Relaxed structures from a DFT study of Re on Ag's site at the 1/2⟨110⟩ edge dislocation in Ag (Fm-3m)

They can include metastable forms and reference structures, such as a clean host or a free molecule. Learned potentials proposed many of the starting structures, and made any amorphous part.

The defect in the dipole's cell (Ag743Re), relaxed in PBEsol with the first 498 atoms held:
744
Lattice="44.7243 0 0 0.0742 28.0606 2.4825 0 0 9.93" pbc="T T T"
Ag 2.851 1.278 0.74
Ag 17.828 1.309 0.727
Ag 5.831 1.37 0.713
Ag 8.823 1.406 0.7
Ag 11.834 1.407 0.698
Ag 14.84 1.382 0.706
Ag 21.371 8.113 0.733
Ag 26.768 0.944 0.816
Ag 29.738 0.881 0.825
Ag 32.713 0.858 0.827
Ag 35.686 0.871 0.828
Ag 38.652 0.923 0.821
Ag 41.619 1.02 0.801
Ag 23.794 1.052 0.793
Ag 44.594 1.149 0.772
Ag 20.813 1.187 0.76
Ag 2.205 8.219 0.763
Ag 18.615 8.267 0.823
Ag 4.942 8.344 0.886
Ag 15.89 8.344 0.969
Ag 7.666 8.354 1.034
Ag 10.408 8.318 1.119
Ag 13.159 8.323 1.093
Ag 7.291 3.689 1.427
Ag 10.323 3.689 1.405
Ag 13.361 3.683 1.412
Ag 16.388 3.652 1.448
Ag 22.384 3.413 1.539
Ag 1.283 3.509 1.516
Ag 19.396 3.549 1.497
Ag 4.277 3.631 1.471
Ag 39.812 10.262 1.542
Ag 28.304 3.215 1.581
Ag 31.247 3.175 1.585
Ag 34.188 3.17 1.587
Ag 37.128 3.201 1.586
Ag 25.353 3.294 1.567
Ag 40.073 3.27 1.574
Ag 43.03 3.377 1.551
Ag 42.62 10.367 1.566
Ag 0.684 10.513 1.605
Ag 3.462 10.659 1.667
Ag 6.243 10.733 1.748
Ag 17.342 10.686 1.708
Ag 42.49 17.479 1.653
Ag 0.55 17.631 1.697
Ag 3.353 17.748 1.724
Ag 6.171 17.817 1.743
Ag 14.646 17.824 1.748
Ag 9.02 10.729 1.817
Ag 11.79 10.718 1.832
Ag 14.562 10.723 1.789
Ag 8.997 17.844 1.758
Ag 11.822 17.844 1.761
Ag 8.808 5.973 2.09
Ag 11.844 5.965 2.076
Ag 14.892 5.957 2.115
Ag 17.975 5.896 2.209
Ag 5.738 5.956 2.161
Ag 41.464 5.625 2.344
Ag 23.972 5.651 2.331
Ag 44.409 5.737 2.311
Ag 21.005 5.773 2.288
Ag 2.676 5.865 2.253
Ag 29.819 5.511 2.363
Ag 32.726 5.492 2.366
Ag 35.631 5.503 2.367
Ag 38.542 5.545 2.361
Ag 26.904 5.562 2.354
Ag 41.173 12.672 2.41
Ag 43.964 12.809 2.443
Ag 7.437 27.154 2.445
Ag 10.408 27.176 2.444
Ag 13.383 27.163 2.445
Ag 2.026 12.96 2.481
Ag 4.818 13.067 2.527
Ag 40.976 19.775 2.482
Ag 40.269 26.726 2.541
Ag 43.249 26.849 2.509
Ag 1.503 26.981 2.479
Ag 19.326 27.015 2.471
Ag 4.472 27.089 2.455
Ag 16.354 27.112 2.452
Ag 7.614 13.105 2.576
Ag 10.404 13.104 2.605
Ag 13.193 13.098 2.594
Ag 15.985 13.076 2.55
Ag 43.745 19.926 2.555
Ag 1.839 20.052 2.575
Ag 4.688 20.14 2.578
Ag 7.549 20.188 2.581
Ag 10.413 20.203 2.584
Ag 13.275 20.193 2.583
Ag 16.134 20.155 2.579
Ag 37.287 26.649 2.564
Ag 1.36 1.215 3.238
Ag 4.34 1.331 3.207
Ag 19.32 1.252 3.226
Ag 7.325 1.394 3.187
Ag 10.328 1.41 3.181
Ag 13.339 1.399 3.183
Ag 16.335 1.353 3.197
Ag 37.033 7.854 3.174
Ag 39.893 7.911 3.177
Ag 42.737 8.008 3.181
Ag 0.821 8.142 3.21
Ag 28.253 0.907 3.305
Ag 31.225 0.865 3.309
Ag 34.2 0.86 3.31
Ag 37.169 0.891 3.308
Ag 25.282 0.993 3.289
Ag 40.134 0.966 3.295
Ag 22.304 1.118 3.26
Ag 43.105 1.082 3.269
Ag 19.987 8.192 3.252
Ag 3.578 8.291 3.299
Ag 42.539 15.107 3.282
Ag 0.601 15.26 3.319
Ag 17.251 8.322 3.375
Ag 6.304 8.363 3.445
Ag 3.395 15.386 3.351
Ag 6.198 15.457 3.383
Ag 9.004 15.478 3.409
Ag 11.808 15.476 3.415
Ag 14.612 15.46 3.395
Ag 0.195 22.325 3.434
Ag 3.134 22.431 3.405
Ag 6.052 22.502 3.391
Ag 8.961 22.537 3.387
Ag 11.866 22.54 3.388
Ag 14.774 22.515 3.392
Ag 17.692 22.455 3.404
Ag 14.527 8.338 3.522
Ag 41.941 22.197 3.485
Ag 9.034 8.334 3.572
Ag 11.785 8.315 3.603
Ag 5.781 3.67 3.93
Ag 8.806 3.692 3.894
Ag 11.843 3.686 3.887
Ag 14.876 3.675 3.91
Ag 23.871 3.349 4.037
Ag 41.549 3.32 4.047
Ag 44.516 3.442 4.017
Ag 20.892 3.481 4.002
Ag 2.778 3.575 3.977
Ag 17.894 3.609 3.955
Ag 38.402 10.228 4.015
Ag 41.218 10.309 4.035
Ag 26.83 3.249 4.058
Ag 29.776 3.19 4.066
Ag 32.718 3.168 4.068
Ag 35.658 3.181 4.069
Ag 38.599 3.23 4.064
Ag 44.016 10.436 4.065
Ag 2.073 10.59 4.115
Ag 41.101 17.405 4.104
Ag 18.733 10.634 4.151
Ag 4.852 10.708 4.189
Ag 15.952 10.715 4.233
Ag 43.88 17.557 4.16
Ag 1.949 17.695 4.195
Ag 4.76 17.789 4.216
Ag 7.584 17.835 4.234
Ag 10.41 17.846 4.244
Ag 13.234 17.837 4.239
Ag 16.056 17.802 4.22
Ag 43.327 24.556 4.23
Ag 1.575 24.684 4.197
Ag 19.252 24.716 4.192
Ag 4.529 24.784 4.176
Ag 7.472 24.844 4.168
Ag 16.298 24.805 4.175
Ag 10.412 24.866 4.168
Ag 13.353 24.854 4.169
Ag 7.633 10.738 4.27
Ag 10.406 10.721 4.314
Ag 13.175 10.72 4.3
Ag 40.337 24.427 4.273
Ag 16.433 5.937 4.64
Ag 7.278 5.972 4.6
Ag 10.327 5.968 4.559
Ag 13.363 5.963 4.571
Ag 19.499 5.839 4.736
Ag 4.199 5.92 4.693
Ag 28.363 5.532 4.842
Ag 31.273 5.498 4.847
Ag 34.178 5.494 4.849
Ag 37.086 5.52 4.848
Ag 25.441 5.602 4.827
Ag 40.001 5.581 4.837
Ag 22.495 5.708 4.795
Ag 42.932 5.678 4.812
Ag 1.173 5.801 4.769
Ag 39.773 12.623 4.877
Ag 42.57 12.736 4.909
Ag 0.633 12.886 4.944
Ag 2.988 27.04 4.948
Ag 5.954 27.127 4.931
Ag 14.869 27.143 4.93
Ag 17.839 27.069 4.942
Ag 8.922 27.17 4.926
Ag 11.896 27.174 4.927
Ag 3.421 13.022 4.986
Ag 17.383 13.045 5.007
Ag 6.216 13.094 5.035
Ag 42.354 19.851 5.01
Ag 38.779 26.68 5.037
Ag 41.759 26.784 5.008
Ag 44.739 26.916 4.976
Ag 20.815 26.952 4.968
Ag 9.01 13.107 5.078
Ag 11.798 13.101 5.087
Ag 14.588 13.092 5.058
Ag 0.425 19.994 5.052
Ag 3.261 20.101 5.06
Ag 6.118 20.168 5.062
Ag 8.981 20.199 5.065
Ag 11.844 20.201 5.067
Ag 14.705 20.178 5.064
Ag 35.791 26.632 5.053
Ag 44.594 1.149 5.736
Ag 20.813 1.187 5.725
Ag 2.851 1.278 5.705
Ag 17.828 1.309 5.692
Ag 5.831 1.37 5.678
Ag 8.823 1.406 5.665
Ag 11.834 1.407 5.663
Ag 14.84 1.382 5.671
Ag 35.602 7.84 5.655
Ag 38.464 7.878 5.658
Ag 41.318 7.954 5.66
Ag 21.371 8.113 5.698
Ag 44.147 8.07 5.673
Ag 2.206 8.219 5.728
Ag 41.145 15.039 5.744
Ag 26.768 0.944 5.781
Ag 29.738 0.881 5.79
Ag 32.713 0.858 5.792
Ag 35.686 0.87 5.793
Ag 38.651 0.923 5.786
Ag 41.619 1.02 5.766
Ag 23.794 1.052 5.758
Ag 18.615 8.267 5.788
Ag 43.932 15.184 5.784
Ag 1.997 15.329 5.818
Ag 4.796 15.429 5.849
Ag 4.942 8.344 5.851
Ag 15.89 8.344 5.934
Ag 16.013 15.44 5.86
Ag 7.601 15.472 5.88
Ag 10.407 15.479 5.898
Ag 13.21 15.471 5.89
Ag 43.437 22.262 5.939
Ag 1.668 22.382 5.9
Ag 4.594 22.471 5.879
Ag 7.507 22.523 5.871
Ag 10.414 22.542 5.87
Ag 13.32 22.531 5.872
Ag 16.231 22.489 5.879
Ag 7.666 8.354 5.999
Ag 40.428 22.137 6.005
Ag 10.408 8.318 6.084
Ag 13.159 8.323 6.058
Ag 4.277 3.631 6.436
Ag 7.291 3.689 6.392
Ag 10.324 3.689 6.37
Ag 13.361 3.683 6.378
Ag 16.388 3.652 6.413
Ag 28.304 3.215 6.546
Ag 25.353 3.294 6.532
Ag 40.073 3.27 6.54
Ag 22.384 3.413 6.504
Ag 43.03 3.377 6.516
Ag 1.283 3.509 6.481
Ag 19.396 3.549 6.462
Ag 39.812 10.262 6.507
Ag 42.62 10.367 6.531
Ag 31.247 3.175 6.55
Ag 34.188 3.17 6.552
Ag 37.128 3.201 6.55
Ag 0.684 10.512 6.57
Ag 3.462 10.659 6.632
Ag 42.49 17.479 6.618
Ag 8.942 24.859 6.65
Ag 6.243 10.733 6.713
Ag 17.343 10.687 6.673
Ag 0.55 17.631 6.662
Ag 3.353 17.748 6.689
Ag 6.171 17.817 6.708
Ag 8.997 17.844 6.723
Ag 11.822 17.844 6.725
Ag 14.646 17.824 6.713
Ag 41.834 24.489 6.733
Ag 0.092 24.622 6.695
Ag 3.054 24.738 6.667
Ag 6.001 24.819 6.653
Ag 14.825 24.834 6.654
Ag 17.773 24.765 6.664
Ag 11.883 24.864 6.651
Ag 9.02 10.73 6.781
Ag 11.79 10.718 6.797
Ag 14.563 10.723 6.754
Ag 38.835 24.379 6.779
Ag 11.843 5.965 7.041
Ag 5.738 5.956 7.126
Ag 8.807 5.973 7.055
Ag 14.893 5.957 7.08
Ag 2.676 5.865 7.218
Ag 17.974 5.896 7.174
Ag 29.819 5.511 7.328
Ag 32.726 5.492 7.331
Ag 35.631 5.503 7.332
Ag 38.542 5.546 7.326
Ag 26.904 5.562 7.319
Ag 41.464 5.625 7.309
Ag 23.972 5.651 7.296
Ag 44.409 5.737 7.276
Ag 21.005 5.773 7.252
Ag 41.173 12.673 7.375
Ag 43.964 12.809 7.408
Ag 2.026 12.96 7.446
Ag 40.976 19.775 7.447
Ag 1.503 26.981 7.444
Ag 19.326 27.015 7.436
Ag 4.472 27.089 7.42
Ag 16.354 27.112 7.416
Ag 7.437 27.154 7.41
Ag 10.408 27.176 7.409
Ag 13.383 27.163 7.411
Ag 4.818 13.067 7.492
Ag 7.614 13.105 7.541
Ag 15.985 13.076 7.515
Ag 43.745 19.926 7.52
Ag 1.839 20.052 7.54
Ag 4.688 20.14 7.543
Ag 7.549 20.188 7.546
Ag 10.413 20.203 7.549
Ag 13.275 20.193 7.548
Ag 16.134 20.155 7.544
Ag 37.287 26.649 7.529
Ag 40.269 26.726 7.506
Ag 43.249 26.849 7.474
Ag 10.404 13.104 7.57
Ag 13.192 13.098 7.559
Ag 10.327 1.41 8.146
Ag 13.339 1.398 8.148
Ag 37.033 7.854 8.139
Ag 39.893 7.911 8.141
Ag 42.737 8.008 8.146
Ag 22.304 1.118 8.225
Ag 43.105 1.082 8.234
Ag 1.36 1.215 8.203
Ag 4.34 1.331 8.172
Ag 19.32 1.252 8.191
Ag 7.325 1.394 8.152
Ag 16.335 1.353 8.162
Ag 0.821 8.142 8.175
Ag 19.987 8.192 8.217
Ag 42.539 15.107 8.247
Ag 28.253 0.907 8.27
Ag 31.225 0.865 8.274
Ag 34.2 0.86 8.275
Ag 37.169 0.891 8.273
Ag 25.282 0.993 8.254
Ag 40.134 0.966 8.26
Ag 3.578 8.291 8.264
Ag 17.251 8.322 8.34
Ag 0.601 15.26 8.284
Ag 3.395 15.386 8.316
Ag 6.198 15.457 8.348
Ag 6.304 8.363 8.41
Ag 9.004 15.478 8.374
Ag 11.808 15.476 8.38
Ag 14.612 15.46 8.36
Ag 41.941 22.198 8.45
Ag 0.196 22.325 8.399
Ag 3.134 22.43 8.37
Ag 6.052 22.502 8.356
Ag 8.961 22.537 8.352
Ag 11.866 22.54 8.353
Ag 14.774 22.515 8.357
Ag 17.692 22.455 8.369
Ag 9.034 8.333 8.537
Ag 14.527 8.338 8.487
Ag 11.785 8.315 8.568
Ag 2.778 3.575 8.942
Ag 17.894 3.609 8.92
Ag 5.782 3.67 8.895
Ag 8.805 3.692 8.86
Ag 11.843 3.686 8.852
Ag 14.877 3.675 8.874
Ag 26.83 3.249 9.023
Ag 29.776 3.19 9.031
Ag 32.718 3.168 9.033
Ag 35.658 3.181 9.034
Ag 38.599 3.23 9.029
Ag 23.871 3.349 9.002
Ag 41.55 3.319 9.012
Ag 44.516 3.442 8.982
Ag 20.893 3.481 8.967
Ag 38.402 10.228 8.98
Ag 41.218 10.309 9
Ag 44.016 10.436 9.03
Ag 2.073 10.59 9.08
Ag 18.732 10.634 9.116
Ag 41.101 17.405 9.068
Ag 43.88 17.557 9.124
Ag 4.529 24.783 9.141
Ag 7.472 24.844 9.133
Ag 16.298 24.805 9.14
Ag 10.413 24.866 9.133
Ag 13.353 24.854 9.134
Ag 4.852 10.708 9.154
Ag 7.633 10.737 9.235
Ag 15.952 10.715 9.198
Ag 1.949 17.695 9.159
Ag 4.761 17.789 9.18
Ag 7.584 17.835 9.198
Ag 10.41 17.847 9.208
Ag 13.234 17.837 9.203
Ag 16.056 17.802 9.184
Ag 40.337 24.427 9.238
Ag 43.327 24.556 9.195
Ag 1.575 24.684 9.162
Ag 19.252 24.716 9.157
Ag 10.405 10.721 9.279
Ag 13.175 10.721 9.265
Ag 10.328 5.968 9.524
Ag 13.363 5.963 9.535
Ag 16.434 5.937 9.606
Ag 7.278 5.973 9.566
Ag 1.173 5.801 9.734
Ag 19.5 5.839 9.701
Ag 4.199 5.92 9.658
Ag 28.363 5.532 9.807
Ag 31.273 5.498 9.812
Ag 34.178 5.494 9.814
Ag 37.086 5.52 9.813
Ag 25.441 5.602 9.792
Ag 40.001 5.581 9.802
Ag 22.495 5.708 9.76
Ag 42.932 5.678 9.777
Ag 39.773 12.623 9.842
Ag 42.57 12.736 9.874
Ag 0.633 12.886 9.909
Ag 44.739 26.916 9.94
Ag 2.988 27.04 9.912
Ag 20.815 26.952 9.932
Ag 5.954 27.127 9.895
Ag 14.869 27.143 9.894
Ag 17.839 27.069 9.906
Ag 8.921 27.17 9.89
Ag 11.896 27.174 9.892
Ag 3.421 13.022 9.951
Ag 17.383 13.045 9.972
Ag 6.216 13.094 10
Ag 9.01 13.106 10.043
Ag 14.588 13.092 10.023
Ag 42.354 19.851 9.974
Ag 0.425 19.994 10.016
Ag 3.261 20.101 10.024
Ag 6.118 20.168 10.026
Ag 8.981 20.199 10.029
Ag 11.844 20.201 10.031
Ag 14.705 20.178 10.028
Ag 35.791 26.632 10.017
Ag 38.779 26.68 10.001
Ag 41.759 26.784 9.972
Ag 11.798 13.101 10.052
Ag 35.602 7.84 10.62
Ag 38.464 7.878 10.623
Ag 41.318 7.954 10.625
Ag 44.147 8.07 10.638
Ag 41.145 15.039 10.708
Ag 43.932 15.184 10.748
Ag 1.997 15.329 10.782
Ag 4.796 15.429 10.813
Ag 16.014 15.439 10.824
Ag 7.601 15.472 10.844
Ag 4.595 22.471 10.843
Ag 7.507 22.523 10.835
Ag 10.414 22.542 10.834
Ag 13.32 22.531 10.836
Ag 16.231 22.489 10.843
Ag 10.406 15.479 10.862
Ag 13.21 15.471 10.854
Ag 43.437 22.262 10.903
Ag 1.668 22.382 10.864
Ag 40.428 22.137 10.969
Ag 3.054 24.739 11.631
Ag 6.002 24.819 11.617
Ag 14.825 24.834 11.618
Ag 17.773 24.765 11.628
Ag 8.943 24.859 11.614
Ag 11.883 24.864 11.615
Ag 38.835 24.379 11.743
Ag 41.834 24.489 11.697
Ag 0.092 24.622 11.659
Ag 28.517 10.229 1.526
Ag 31.338 10.198 1.511
Ag 34.165 10.188 1.511
Ag 36.991 10.206 1.524
Ag 25.704 10.295 1.551
Ag 22.903 10.407 1.585
Ag 20.121 10.562 1.635
Ag 39.714 17.345 1.584
Ag 25.853 17.372 1.583
Ag 23.061 17.517 1.653
Ag 20.271 17.665 1.699
Ag 17.464 17.769 1.725
Ag 30.027 19.662 2.222
Ag 32.772 19.717 2.154
Ag 35.518 19.69 2.205
Ag 29.957 12.579 2.35
Ag 32.762 12.555 2.335
Ag 38.246 19.675 2.343
Ag 27.156 12.624 2.382
Ag 35.566 12.557 2.35
Ag 38.372 12.588 2.378
Ag 24.356 12.707 2.42
Ag 27.32 19.661 2.356
Ag 21.567 12.854 2.459
Ag 18.779 12.996 2.499
Ag 24.589 19.81 2.489
Ag 25.292 26.752 2.534
Ag 22.303 26.886 2.503
Ag 21.811 19.959 2.552
Ag 18.987 20.079 2.572
Ag 31.272 26.627 2.573
Ag 34.289 26.626 2.573
Ag 28.275 26.661 2.563
Ag 31.307 7.84 3.169
Ag 34.171 7.832 3.171
Ag 25.596 7.936 3.178
Ag 28.447 7.871 3.172
Ag 22.768 8.042 3.195
Ag 31.383 14.926 3.157
Ag 34.164 14.929 3.152
Ag 36.955 14.932 3.188
Ag 25.782 15.008 3.246
Ag 28.586 14.984 3.165
Ag 39.751 14.985 3.238
Ag 23 15.148 3.288
Ag 20.212 15.298 3.325
Ag 17.415 15.407 3.36
Ag 20.631 22.356 3.429
Ag 23.604 22.229 3.479
Ag 26.644 22.101 3.558
Ag 38.894 22.092 3.571
Ag 29.735 22.062 3.651
Ag 32.767 22.064 3.683
Ag 35.813 22.06 3.653
Ag 29.997 17.317 3.93
Ag 32.77 17.315 3.918
Ag 29.927 10.209 4
Ag 32.752 10.187 3.991
Ag 35.577 10.194 3.999
Ag 24.3 10.341 4.049
Ag 27.109 10.255 4.02
Ag 27.241 17.333 4.003
Ag 35.54 17.3 3.952
Ag 38.32 17.309 4.024
Ag 21.511 10.484 4.09
Ag 24.454 17.438 4.1
Ag 21.672 17.594 4.162
Ag 18.873 17.722 4.195
Ag 22.225 24.589 4.224
Ag 34.293 24.34 4.347
Ag 28.225 24.356 4.317
Ag 37.326 24.351 4.318
Ag 25.217 24.457 4.266
Ag 31.255 24.348 4.35
Ag 34.152 19.71 4.65
Ag 31.401 19.712 4.656
Ag 36.887 19.675 4.75
Ag 28.556 12.598 4.841
Ag 31.359 12.56 4.822
Ag 34.162 12.557 4.822
Ag 36.969 12.568 4.845
Ag 28.668 19.693 4.781
Ag 25.755 12.652 4.884
Ag 22.962 12.779 4.922
Ag 25.949 19.733 4.918
Ag 39.61 19.71 4.901
Ag 20.174 12.93 4.961
Ag 23.199 19.885 5.01
Ag 20.401 20.025 5.048
Ag 26.784 26.702 5.031
Ag 23.797 26.817 5.002
Ag 17.562 20.122 5.058
Ag 29.77 26.642 5.05
Ag 32.781 26.624 5.058
Ag 29.979 14.944 5.64
Ag 32.768 14.932 5.631
Ag 35.557 14.927 5.65
Ag 29.876 7.849 5.652
Ag 32.738 7.832 5.653
Ag 27.02 7.896 5.657
Ag 24.177 7.983 5.668
Ag 27.186 14.978 5.689
Ag 38.352 14.95 5.696
Ag 24.395 15.076 5.75
Ag 21.606 15.225 5.79
Ag 18.815 15.36 5.825
Ag 22.112 22.295 5.935
Ag 19.157 22.41 5.896
Ag 25.12 22.167 5.997
Ag 28.188 22.082 6.101
Ag 37.35 22.067 6.101
Ag 31.246 22.064 6.163
Ag 34.291 22.064 6.158
Ag 31.383 17.313 6.414
Ag 34.152 17.309 6.411
Ag 28.517 10.223 6.49
Ag 31.339 10.195 6.476
Ag 34.164 10.19 6.476
Ag 36.991 10.206 6.489
Ag 25.703 10.291 6.516
Ag 22.904 10.41 6.55
Ag 28.615 17.312 6.472
Ag 36.929 17.297 6.465
Ag 39.711 17.345 6.549
Ag 20.122 10.562 6.6
Ag 25.842 17.374 6.551
Ag 23.064 17.516 6.619
Ag 20.274 17.664 6.662
Ag 17.467 17.768 6.691
Ag 23.72 24.519 6.726
Ag 20.735 24.656 6.688
Ag 32.772 24.341 6.834
Ag 35.813 24.343 6.819
Ag 26.718 24.407 6.774
Ag 29.737 24.353 6.819
Ag 32.776 19.716 7.118
Ag 30.032 19.691 7.191
Ag 35.523 19.693 7.17
Ag 27.154 12.613 7.346
Ag 29.957 12.571 7.312
Ag 32.76 12.557 7.304
Ag 35.565 12.558 7.313
Ag 38.371 12.588 7.344
Ag 27.313 19.695 7.338
Ag 38.248 19.676 7.309
Ag 24.357 12.709 7.388
Ag 21.568 12.854 7.423
Ag 18.78 12.996 7.466
Ag 24.579 19.807 7.451
Ag 21.806 19.96 7.518
Ag 18.984 20.079 7.537
Ag 31.274 26.629 7.538
Ag 34.286 26.622 7.538
Ag 28.275 26.665 7.529
Ag 25.289 26.757 7.5
Ag 22.306 26.883 7.466
Ag 31.306 7.839 8.134
Ag 34.17 7.833 8.135
Ag 25.597 7.935 8.143
Ag 28.447 7.869 8.138
Ag 28.583 14.942 8.14
Ag 31.371 14.935 8.115
Ag 34.161 14.929 8.117
Ag 22.768 8.043 8.159
Ag 36.954 14.932 8.154
Ag 25.791 15.016 8.205
Ag 39.749 14.986 8.203
Ag 23.001 15.148 8.252
Ag 20.212 15.298 8.292
Ag 17.415 15.407 8.325
Ag 23.609 22.229 8.445
Ag 20.629 22.357 8.395
Ag 26.646 22.123 8.529
Ag 38.893 22.092 8.536
Ag 29.709 22.056 8.623
Ag 32.767 22.064 8.647
Ag 35.816 22.061 8.622
Ag 29.99 17.3 8.945
Ag 32.767 17.314 8.891
Ag 35.539 17.3 8.912
Ag 29.927 10.209 8.965
Ag 32.751 10.187 8.958
Ag 35.577 10.195 8.964
Ag 24.301 10.342 9.015
Ag 27.109 10.255 8.985
Ag 27.231 17.325 9.016
Ag 38.319 17.309 8.99
Ag 21.511 10.485 9.055
Ag 24.45 17.441 9.074
Ag 21.67 17.595 9.125
Ag 18.873 17.723 9.161
Ag 25.214 24.461 9.234
Ag 22.225 24.589 9.187
Ag 31.251 24.339 9.313
Ag 34.294 24.341 9.311
Ag 28.226 24.363 9.284
Ag 37.328 24.351 9.284
Ag 31.408 19.72 9.614
Ag 34.153 19.709 9.612
Ag 36.888 19.673 9.716
Ag 28.556 12.596 9.813
Ag 31.355 12.569 9.789
Ag 34.161 12.556 9.788
Ag 36.967 12.569 9.81
Ag 28.671 19.642 9.761
Ag 25.759 12.662 9.852
Ag 22.963 12.778 9.887
Ag 20.176 12.932 9.926
Ag 39.611 19.71 9.866
Ag 25.941 19.751 9.874
Ag 23.198 19.887 9.978
Ag 20.399 20.025 10.013
Ag 17.561 20.122 10.024
Ag 29.772 26.639 10.017
Ag 32.779 26.621 10.022
Ag 26.783 26.701 9.999
Ag 23.796 26.819 9.967
Ag 32.738 7.832 10.618
Ag 27.02 7.898 10.622
Ag 29.876 7.851 10.618
Ag 24.178 7.983 10.633
Ag 32.763 14.933 10.595
Ag 35.554 14.928 10.614
Ag 29.97 14.967 10.618
Ag 27.197 15.003 10.665
Ag 38.35 14.95 10.661
Ag 24.398 15.076 10.714
Ag 21.611 15.226 10.755
Ag 18.817 15.36 10.791
Ag 22.108 22.298 10.896
Ag 19.156 22.41 10.862
Ag 25.112 22.174 10.966
Ag 28.186 22.065 11.062
Ag 31.251 22.063 11.13
Ag 34.285 22.062 11.121
Ag 37.35 22.067 11.068
Re 28.616 17.313 11.434
Ag 31.372 17.311 11.38
Ag 34.156 17.308 11.375
Ag 36.932 17.296 11.431
Ag 26.723 24.395 11.74
Ag 23.714 24.525 11.693
Ag 20.734 24.657 11.653
Ag 29.734 24.344 11.783
Ag 32.776 24.346 11.799
Ag 35.811 24.341 11.783
